{"formula": "ordered In0.5Ga0.5Te", "case": "atomically thin sheet", "xc": "PBEsol+SOC", "remark": "doubtful", "electron affinity (EA) [eV]": 3.96}